Simulation summary

When the reaction Si-H* + WCl5 → Si-WCl4* + HCl (ligand exchange on a hydrogen-ended surface) on dimerized silicon (100)-(2×1) with one Si–H bond per dimer atom (1.18 nm² cell) is calculated with r²SCAN+rVV10, the ΔZPE‡ relative to the adsorbed pre-reaction complex is -0.08 eV, the zero-point vibrational energy (ZPVE) correction to the transition state energy with respect to the isolated reactants is -0.06 eV, the vibrational zero-point contribution to the adsorption energy ΔE_ads in the pre-reaction complex is 0.02 eV and the zero-point vibrational energy (ZPVE) correction to the energy of reaction, from separated reactants to separated products is -0.04 eV.